| formula | symmetry | system | functional | shortest C–O bond length, q = +6 [angstrom] | magnitude of the C displacement from its lattice site for defect charge +6 [angstrom] | shortest C–O bond length, q = +4 [angstrom] | magnitude of the C displacement from its lattice site for defect charge +4 [angstrom] |
|---|---|---|---|---|---|---|---|
| rutile GeO2 | P42/mnm | C on O's site | r²SCAN | 1.26 | 1.64 | 1.40 | 1.85 |